When CuAu-I ordered InGaAs$_2$ (P-4m2) is calculated with an estimate of the branch point (r²SCAN+rVV10), the branch-point energy relative to the valence band maximum is 0.25 eV.

When MgZnS$_2$ (P-4m2) is calculated with an estimate of the branch point (r²SCAN), the branch-point energy relative to the valence band maximum is 2.06 eV.

We ran an estimate of the branch point (r²SCAN+rVV10) on GaAs and found that its branch-point energy relative to the valence band maximum is 0.25 eV.

When Mg3Ga2Se6 (C2) is calculated with an estimate of the branch point (r²SCAN), the branch-point energy relative to the valence band maximum is 1.35 eV.

When Ca$_5$Ga$_2$As$_6$ (Pbam) is calculated with an estimate of the branch point (r²SCAN), the branch-point energy relative to the valence band maximum is 0.01 eV.

We ran an estimate of the branch point (r²SCAN) on SrCa2O3 (Immm) and found that its branch-point energy relative to the valence band maximum is 2.67 eV.

We ran an estimate of the branch point (r²SCAN) on Ca$_3$Al$_2$As$_4$ (C2/c) and found that its branch-point energy relative to the valence band maximum is 0.30 eV.

When Sn4GeTe4Se (R3m) is calculated with an estimate of the branch point (r²SCAN+rVV10), the branch-point energy relative to the valence band maximum is -0.55 eV.

When SrGeS3 (P21/c) is calculated with an estimate of the branch point (r²SCAN+rVV10), the branch-point energy relative to the valence band maximum is 1.46 eV.

We ran an estimate of the branch point (r²SCAN) on Zn$_3$BeSe$_4$ (P-43m) and found that its branch-point energy relative to the valence band maximum is 1.34 eV.

When SrGa2O4 (P21/c) is calculated with an estimate of the branch point (r²SCAN), the branch-point energy relative to the valence band maximum is 3.25 eV.

We ran an estimate of the branch point (r²SCAN) on GaSiO$_3$ (I4$_1$/a) and found that its branch-point energy relative to the valence band maximum is 2.28 eV.

When beta-GaO(OH) is calculated with an estimate of the branch point (r²SCAN), the branch-point energy relative to the valence band maximum is 3.70 eV.

We ran an estimate of the branch point (r²SCAN) on chalcopyrite MgSiAs$_2$ (I-42d) and found that its branch-point energy relative to the valence band maximum is 0.56 eV.

We ran an estimate of the branch point (r²SCAN) on InAl$_2$N$_3$ (Cmc2$_1$) and found that its branch-point energy relative to the valence band maximum is 2.36 eV.

We ran an estimate of the branch point (r²SCAN+rVV10) on chalcopyrite BeSiAs$_2$ (I-42d) and found that its branch-point energy relative to the valence band maximum is 0.19 eV.